Calculated properties

r2SCAN meta-GGA predicts that the (110) face of W4V5Nb in P4/mmm (slab thickness = 8.6 Å) has a density of states within about 0.2 eV of the Fermi energy of 0.962 states/eV per atom.
HSE06 hybrid DFT gives the (100) face of CdPb2S3 in Imm2 (slab thickness = 10.6 Å) a CBM depth below vacuum of 3.98 eV.
optB86b-vdW gives mercury on the bismuth site in GeBi2Te4 in R-3m (doped with 25% mercury) a calculated largest E_g near the Fermi energy of 0.325 eV and a calculated HOMO-LUMO gap of 0.000 eV. As measured, undoped GeBi2Te4 (R-3m) has a band gap of 0.18 eV.
HSE06 hybrid DFT gives a neutral vacancy on the palladium sublattice in Sn2Pd in Fm-3m (24-atom cell, Sn-rich growth conditions) (remark: doubtful: it includes the strain energy of another functional's geometry) an energy of formation of 0.61 eV.